At the r²SCAN level, an As_Mg center in ordered Mg0.5Zn0.5O (space group Pmc21, #26) (ordered alloy) shows a distance from the As atom to its nearest neighbour, O (charge +3) of 1.71 Å, a displacement of the As atom from the lattice site (charge +3) of 0.04 Å, a distance from the As atom to its nearest neighbour, O (charge +1) of 1.83 Å and a displacement of the As atom from the lattice site (charge +1) of 0.05 Å.